Calculated properties

| formula | theory | maximum piezoelectric energy-harvesting FOM (e31,f)²/(ε_0ε_r) [GPa] |
|---|---|---|
| B3 AgBr | DFT (r2SCAN) | 3.8 |